orthorhombic Cu2TeBr2 [Pmmm] | DFT-LDA | ΔEf -0.2 eV/atom
tetragonal Pb2ZnS2Te [I4mm] | DFT (PBE) | ρ 6.397 g/cm^3 | mean nearest-neighbour distance 2.741 Å | unit cell dimension a 4.075 Å | c-axis length 20.99 Å | mean distance between the Zn site and its first-shell neighbors 2.287 Å
trigonal InGa3Se2S2 [P3m1], (0001) plane strained biaxially by +2% | PET-OMat-S+D3(BJ) (machine-learned potential) | atomic volume 25 Å^3/atom
AuAg2In2 [Aea2] | DFT (PBE) | calculated bandgap energy 0.0 eV